Simulation summary

crystal  symmetry  system  method  remark  E_form [eV]
BiSb3Se3Te3  Cm, monoclinic  neutral native Te interstitial (Te_i), 30-atom cell, chemical potentials of the pure elements  PBE+D3(BJ)  -  1.94
elemental silicon (Si)  -  neutral native Si interstitial (Si_i), 54-atom cell, chemical potentials of the pure elements  MACE-MPA-0 (machine-learned potential)  -  2.94
aluminium nitride (AlN)  -  neutral N antisite on the Al site (N_Al), 36-atom simulation cell, Al-rich chemical potentials  LDA  -  13.02
W2S3Te  P3m1, trigonal  neutral native W interstitial (W_i), 24-atom cell, chemical potentials of the pure elements  PBE+D3(BJ)  -  4.30
Ge3Si3N8  R3  neutral N vacancy (next to 1 Ge and 2 Si), 28-atom cell, from the pure elements  PBE  doubtful: it includes the strain energy of another functional's geometry  3.62
GaAlN2  Cm, monoclinic  neutral native Ga interstitial (Ga_i), 48-atom cell, chemical potentials of the pure elements  PBEsol  doubtful: it includes the strain energy of another functional's geometry  8.14
Ru2RhNiAl4  Pmm2, orthorhombic  neutral Ni antisite on the Al site (Ni_Al) (next to 6 Al, 2 Rh and 6 Ru), 32-atom cell, chemical potentials of the pure elements  r2SCAN  -  2.35
SnSiGe2  R3m  neutral Ge vacancy (next to 1 Si and 3 Sn), 28-atom cell, from the pure elements  SevenNet-0 (machine-learned potential)  -  0.53
Ga6AlAs6Sb  P1, triclinic  neutral Ga vacancy defect (Vac_Ga) (site 2 of 6), 28-atom cell, chemical potentials of the pure elements  SevenNet-l3i5 (machine-learned potential)  -  2.07
alpha-Na2MgPb  -  neutral Pb vacancy defect (Vac_Pb), 32-atom cell, chemical potentials of the pure elements  PBE  -  1.95
KLiMnO2  C2/m  neutral Li vacancy, 30-atom cell, from the pure elements  LDA  -  1.34
HfZrGe2O8  I-4  neutral O vacancy (site 1 of 2), 24-atom cell, from the pure elements  PBE  -  3.82
InGa4AlSb6  P3m1, trigonal  neutral Sb vacancy defect (Vac_Sb) (site 1 of 6), 36-atom cell, chemical potentials of the pure elements  SevenNet-l3i5 (machine-learned potential)  -  1.93
L10 PtPd  -  neutral Pt antisite on the Pd site (Pt_Pd), -0.75% biaxial (001) strain, 32-atom supercell, Pt-rich conditions  PET-OMAD-S (machine-learned potential)  -  -0.08
Pb2CdS2Se  P3m1, trigonal  neutral S antisite on the Se site (S_Se), 24-atom cell, chemical potentials of the pure elements  PET-OMAD-S (machine-learned potential)  -  -0.05
TaSiC2  P63mc, hexagonal  neutral Li interstitial defect (Li_i), 32-atom cell, chemical potentials of the pure elements  PET-MAD-S 1.6 (machine-learned potential)  -  0.77